tetragonal GdNi4P2 in #136
functional: r²SCAN
band center ε_3p − E_F of occupied P states: -4.90 eV

monoclinic La6SnSb5 in #12
functional: r²SCAN+rVV10
band center ε_5p − E_F of occupied Sn states: -0.68 eV
number of 5s electrons per antimony atom in filled states: 1.5
band center ε_5s − E_F of occupied Sb states: -8.30 eV
number of 5p electrons per antimony atom in filled states: 3.8
band center ε_5p − E_F of occupied Sb states: -1.51 eV